Computed values

compound  system  method  remark  highest harmonic frequency of the guest (host atoms fixed) [cm-1]  2nd largest harmonic wavenumber of the guest species with the host immobilized [cm-1]  guest harm. vib. freq. (3rd highest, glass fixed) [cm-1]  rigid-host harmonic frequency ω of guest mode 4 (in descending order of frequency) [cm-1]  rigid-host harmonic frequency ω of guest mode 5 (in descending order of frequency) [cm-1]  rigid-host harmonic frequency ω of guest mode 6 (in descending order of frequency) [cm-1]
amorphous SiO2 of low density  one NH3 molecule, at one cell's bottleneck, in a ring of 9 Si and 9 O atoms, centred 2.58 Å from the nearest atom of the undisturbed glass, closest contact H to O 2.24 Å, at the transition state  r2SCAN+rVV10  the glass is a bond-switching model  3590  3570  3460  1650  1640  1090